Calculations on the point defect Si_i in c-silicon (charge -1, spin 1/2, about C2v symmetry, nucleus: Si with 4 Si at 2.36 Å, 5.37 Å from the atom with the most spin, mean of 4 alike) with r²SCAN on HSE06 geometries (remark: probably depends on the cell's size; sensitive to the k-mesh) yield a spin-up minus spin-down electron count in the atom's Voronoi cell of 0.004 electrons.